Calculated properties

According to PET-MAD-S 1.6 (machine-learned potential), a neutral selenium antisite on the tin site (SeSn) (site 3 of 4) in monoclinic ordered Sn0.8Ge0.2Se0.2Te0.8 (Cm) (30-atom cell, chemical potentials of the pure elements) (remark: doubtful) has a formation energy of 1.2 eV.

According to DFT (PBE), a neutral nitrogen vacancy (VN) in ε-Fe3N (Fe-rich limit, 24-atom supercell) has a formation energy of 0.6 eV.

According to r2SCAN meta-GGA, a neutral aluminum vacancy (VAl) (6-fold site) in trigonal Cu2Al3 (P-3m1) (Al-rich limit, 45-atom supercell) (remark: doubtful) has a formation energy of 0.3 eV.

At the DFT (PBE) level, neutral boron in an interstitial position (B(i)) in hexagonal HfWN2 (P-6m2) (32-atom cell, chemical potentials of the pure elements) shows a formation energy of 1.1 eV.

At the optB88-vdW level, a neutral tungsten antisite on the tellurium site (WTe) (site 2 of 4) in trigonal ordered W0.75Mo0.25SeTe (P3m1) (36-atom cell, chemical potentials of the pure elements) (remark: doubtful: it includes the strain energy of another functional's geometry) shows a formation energy of 3.5 eV.

At the DFT (PBEsol) level, a neutral selenium antisite on the tellurium site (SeTe) in rhombohedral PbCdSeTe (R3m) (biaxially strained by +3% in the (0001) plane (ordered-cell indices), supercell of 28 atoms, chemical potentials of the pure elements) shows a formation energy of -0.3 eV.

At the DFT-LDA level, a neutral tin self-interstitial (Sn(i)) in trigonal NbSnS4 (P3m1) (24-atom cell, chemical potentials of the pure elements) (remark: doubtful: it includes the strain energy of another functional's geometry) shows a formation energy of -0.1 eV.

At the LAK level, a neutral silicon vacancy (VSi) (next to 6 Hf and 2 Si) in ZrSi2-type HfSi2 (Hf-rich limit, 30-atom supercell) (remark: doubtful: it includes the strain energy of another functional's geometry) shows a formation energy of -0.4 eV.

At the DFT-LDA level, neutral hydrogen in an interstitial position (H(i)) in face-centered cubic Hf (27-atom cell, chemical potentials of the pure elements) (remark: doubtful: it includes the strain energy of another functional's geometry) shows a formation energy of -1.0 eV.

At the r2SCAN meta-GGA level, a neutral zirconium vacancy (VZr) in Zr2CS MAX phase (32-atom cell, chemical potentials of the pure elements) shows a formation energy of 4.6 eV.

At the DFT (PBEsol) level, a neutral tellurium vacancy (VTe) in orthorhombic Pb3Se2Te (Immm) (30-atom cell, chemical potentials of the pure elements) (remark: doubtful) shows a formation energy of 1.5 eV.

According to r2SCAN+rVV10, a neutral tungsten vacancy (VW) in trigonal W2MoCrN4 (P-3m1) (32-atom cell, chemical potentials of the pure elements) (remark: doubtful: it includes the strain energy of another functional's geometry) has a formation energy of -1.0 eV.

At the DFT-LDA level, a neutral tin antisite on the silicon site (SnSi) in monoclinic ordered Sn0.375Si0.125Ge0.5 (Cm) (biaxially strained by -0.5% in the (11-20) plane (ordered-cell indices), supercell of 32 atoms, chemical potentials of the pure elements) (remark: doubtful: it includes the strain energy of another functional's geometry) shows a formation energy of -0.6 eV.

At the SevenNet-0 (machine-learned potential) level, neutral carbon in an interstitial position (C(i)) in tetragonal FeCoNi (I4mm) (27-atom cell, chemical potentials of the pure elements) (remark: doubtful: it relaxed to a cell whose proportions differ from the given one's by over 8%) shows a formation energy of 0.4 eV.

According to DFT-LDA, a neutral Li interstitial in Ga2TeSe (P-6m2) (32-atom cell, from the pure elements) (remark: doubtful: it includes the strain energy of another functional's geometry) has a formation energy of -0.9 eV.

According to SCC-DFTB (tight binding), a neutral lattice vacancy (VAg) (site 1 of 2) in monoclinic Ag (C2/m) (27-atom cell, chemical potentials of the pure elements) has a formation energy of 1.2 eV.

According to DFT (PBEsol), a neutral Zr-on-Si antisite in ZrSiC2 (R3m) (28-atom cell, from the pure elements) has a formation energy of -0.4 eV.

At the DFT (PBEsol) level, a neutral tungsten vacancy (VW) in hexagonal WN (P-6m2) (N-rich limit, 36-atom supercell) shows a formation energy of -3.3 eV.

At the DFT-LDA level, a neutral tungsten vacancy (VW) (site 2 of 4) in trigonal ordered WS0.25Se1.75 (P3m1) (36-atom cell, chemical potentials of the pure elements) (remark: doubtful: it includes the strain energy of another functional's geometry) shows a formation energy of 4.9 eV.

At the PET-OMAD-S (machine-learned potential) level, a neutral Zn vacancy (next to 3 S and 1 Se) in Cd2Zn2S3Se (P3m1) (32-atom cell, from the pure elements) shows a formation energy of 3.2 eV.

According to r2SCAN+rVV10, a neutral Au vacancy in AuSb2GaTe5 (P3m1) (36-atom cell, from the pure elements) (remark: doubtful: it includes the strain energy of another functional's geometry) has a formation energy of 0.2 eV.

At the rev-vdW-DF2 level, a neutral selenium vacancy (VSe) in cubic OsSe2 (Pa-3) (Os-rich limit, 24-atom supercell) (remark: doubtful: it includes the strain energy of another functional's geometry) shows a formation energy of 4.2 eV.

According to DFT-LDA, a neutral lithium self-interstitial (Li(i)) in rhombohedral ordered LiTa0.5Nb0.5O3 (R3) (40-atom cell, chemical potentials of the pure elements) has a formation energy of -0.9 eV.

At the PBEsol+D3 level, a neutral Li interstitial in LiPF6 (R-3) (under +3% of biaxial strain in the (0001) plane (on the ordered crystal's own axes), 32-atom cell, from the pure elements) shows a formation energy of -0.3 eV.